Co-doped (112̄1)[11̄00] symmetric tilt grain boundary in hcp Ru, Ru-site substitution, solute areal density 1.19 nm⁻²
functional: r²SCAN + Landauer transport
remark: this method missed its lab check on pure metals' clean boundaries; what a magnetic solute adds depends strongly on the functional; the functionals differ on the solute's moment; may not be converged
added area-specific resistance vs. the undoped boundary: 0.035 fΩ m²
areal resistance: 0.431 fΩ m²
mean electron reflection probability: 40.3 %
ballistic Landauer conductance per unit area: 0.9345 ×10¹⁵ S/m²

S at the (3 4̄ 0)/(2 1̄1 10) Σ75 asymmetric GB (52.2°) of fcc Cu, most stable arrangement found, 2.09 solute atoms per nm²
functional: r²SCAN + Landauer transport
remark: this method missed its lab check on pure metals' clean boundaries; the solute changed the boundary's structure
added area-specific resistance vs. the undoped boundary: 0.223 fΩ m²
areal resistance: 0.418 fΩ m²
mean electron reflection probability: 32.8 %
ballistic Landauer conductance per unit area: 0.7846 ×10¹⁵ S/m²

interstitial O solute at the Σ33 (2̄ 1̄3 5)/(3̄ 3̄ 2) asymmetric grain boundary of bcc Mo, θ = 33.6°, 90 sites prescreened with a machine-learned potential, this one at rank 1 from the most stable, 0.72 solute atoms per square nanometre
functional: r²SCAN + Landauer transport
remark: this method missed its lab check on pure metals' clean boundaries
added area-specific resistance vs. the undoped boundary: 0.037 fΩ m²
areal resistance: 0.876 fΩ m²
average probability that an electron coming from the (2̄ 1̄3 5) grain is reflected: 51.9 %
average probability that an electron coming from the (3̄ 3̄ 2) grain is reflected: 51.2 %
ballistic Landauer conductance per unit area: 0.5885 ×10¹⁵ S/m²

H-decorated Σ11 (113)[11̄0] STGB of FCC Ir, interstitial site, solute coverage 8.16 atoms/nm²
functional: LAK + Landauer transport
remark: the same calculation in r2SCAN missed its lab check on pure metals' clean boundaries; may not be converged
added area-specific resistance vs. the undoped boundary: 0.023 fΩ m²
areal resistance: 0.322 fΩ m²
mean electron reflection probability: 39.2 %
ballistic Landauer conductance per unit area: 1.219 ×10¹⁵ S/m²

Cu on the Al site at the Σ3 (112)[11̄0] symmetric tilt grain boundary of CsCl-type RuAl, 4.59 solute atoms/nm²
functional: r²SCAN + Landauer transport
remark: this method missed its lab check on pure metals' clean boundaries; a lower, rearranged form isn't counted; may not be converged
added area-specific resistance vs. the undoped boundary: 0.352 fΩ m²
areal resistance: 1.01 fΩ m²
mean electron reflection probability: 57.9 %
ballistic Landauer conductance per unit area: 0.5750 ×10¹⁵ S/m²

Ti at the Σ5 (310)[001] symmetric tilt grain boundary of Rh (fcc), Rh-site substitution, solute areal density 1.09 nm⁻²
functional: LAK + Landauer transport
remark: the same calculation in r2SCAN missed its lab check on pure metals' clean boundaries; may not be converged
added area-specific resistance vs. the undoped boundary: 0.039 fΩ m²
areal resistance: 0.542 fΩ m²
mean electron reflection probability: 56.3 %
ballistic Landauer conductance per unit area: 1.040 ×10¹⁵ S/m²